First-principles data

F1 Mn1 O1 (P41212, #92), transition: Curie; r²SCAN+U fit to orders; mean-field T_C from exchange constants fitted to the energies of magnetic configurations 182 K; Weiss constant from a fit to ordered spin states 182 K; spin-wave bandwidth (total-energy mapping method) 36 meV; spin wave stiffness coefficient from exchange constants fitted to spin configurations 43 meV Å²
ordered CrSeBr0.5Cl0.5 (P3m1, #156), transition: Curie; r²SCAN+rVV10 fit to orders, mean field; mean-field T_C from exchange constants fitted to the energies of magnetic configurations 563 K
KMn2CrO6 (Cmcm), transition: Curie; r²SCAN+U fit to orders, mean field; mean-field T_C from exchange constants fitted to the energies of magnetic configurations 97 K
Cr1 K2 O4 Sc1 (R-3m, #166), transition: Curie; r²SCAN+U fit to orders, mean field; mean-field T_C from exchange constants fitted to the energies of magnetic configurations 68 K